Crystal	Symmetry	Case	Functional	Remark	Result
rutile GeO$_2$	-	substitutional N impurity at the O site neighboring a substitutional Al impurity at the Ge site, charge +4, C1 symmetry, atom: the defect's N, with 2 O as neighbours	r²SCAN	the defect has a further local mode, which wasn't calculated; further local modes may be missing	maximum eigenvalue of the atom's 3×3 on-site Hessian block (all other atoms frozen) 48.6 eV/Å²; intermediate principal value of the onsite force-constant tensor Φ$_{ii}$ (all other atoms clamped) 46.5 eV/Å²; on-site IFC (softest axis, other atoms fixed) 9.63 eV/Å²
hexagonal La$_2$O$_3$	-	substitutional N impurity at the O site neighboring a substitutional Hf impurity at the La site, charge 0, at a 4-fold site of O, C3v symmetry, atom: the defect's N, with 1 Hf, 3 La and 3 O as neighbours	r²SCAN	-	maximum eigenvalue of the atom's 3×3 on-site Hessian block (all other atoms frozen) 24.4 eV/Å²; intermediate principal value of the onsite force-constant tensor Φ$_{ii}$ (all other atoms clamped) 12.1 eV/Å²; on-site IFC (softest axis, other atoms fixed) 12.1 eV/Å²
Si	-	F interstitial defect neighboring S at a substitutional site, charge 0, C1 but nearly Cs symmetry, atom: the defect's F, with 1 Si as neighbours	r²SCAN	a nearby empty level may soften the modes too much	maximum eigenvalue of the atom's 3×3 on-site Hessian block (all other atoms frozen) 31.8 eV/Å²; intermediate principal value of the onsite force-constant tensor Φ$_{ii}$ (all other atoms clamped) 1.13 eV/Å²; on-site IFC (softest axis, other atoms fixed) 0.85 eV/Å²
hafnium oxide (HfO$_2$)	Pca2$_1$, No. 29	H interstitial defect neighboring a substitutional Al impurity at the Hf site, charge 0, C1 symmetry, atom: the defect's H, with 1 O and 1 Hf as neighbours	r²SCAN	-	maximum eigenvalue of the atom's 3×3 on-site Hessian block (all other atoms frozen) 41.8 eV/Å²; intermediate principal value of the onsite force-constant tensor Φ$_{ii}$ (all other atoms clamped) 4.29 eV/Å²; on-site IFC (softest axis, other atoms fixed) 1.37 eV/Å²; harmonic zero-point energy difference (H minus D) 89 meV
θ-Al$_2$O$_3$	C2/m, No. 12	H interstitial defect neighboring a substitutional Hf impurity at the Al site, charge -1, Cs symmetry, atom: the defect's H, with 2 Al, 1 Hf and 2 O as neighbours	r²SCAN	-	maximum eigenvalue of the atom's 3×3 on-site Hessian block (all other atoms frozen) 10.7 eV/Å²; intermediate principal value of the onsite force-constant tensor Φ$_{ii}$ (all other atoms clamped) 7.97 eV/Å²; on-site IFC (softest axis, other atoms fixed) 6.13 eV/Å²; harmonic zero-point energy difference (H minus D) 80 meV
gallium arsenide (GaAs)	-	Li interstitial defect neighboring a substitutional Mg impurity at the Ga site, charge 0, C2v symmetry, atom: the defect's Mg, with 4 As and 1 Li as neighbours	r²SCAN	-	maximum eigenvalue of the atom's 3×3 on-site Hessian block (all other atoms frozen) 8.75 eV/Å²; intermediate principal value of the onsite force-constant tensor Φ$_{ii}$ (all other atoms clamped) 8.36 eV/Å²; on-site IFC (softest axis, other atoms fixed) 6.01 eV/Å²
4H-SiC	-	F interstitial defect neighboring a C self-interstitial, 4H polytype, charge -2, Cs symmetry, atom: the defect's C, with 1 C and 3 Si as neighbours	r²SCAN	further local modes may be missing	maximum eigenvalue of the atom's 3×3 on-site Hessian block (all other atoms frozen) 46.9 eV/Å²; intermediate principal value of the onsite force-constant tensor Φ$_{ii}$ (all other atoms clamped) 23.1 eV/Å²; on-site IFC (softest axis, other atoms fixed) 14.6 eV/Å²
Ge	-	F interstitial defect neighboring Al at a substitutional site, at the measured lattice, charge 0, C1 but nearly Cs symmetry, atom: the defect's Al, with 1 F and 3 Ge as neighbours	r²SCAN	the cell may be too small	maximum eigenvalue of the atom's 3×3 on-site Hessian block (all other atoms frozen) 18.2 eV/Å²; intermediate principal value of the onsite force-constant tensor Φ$_{ii}$ (all other atoms clamped) 12.9 eV/Å²; on-site IFC (softest axis, other atoms fixed) 12.2 eV/Å²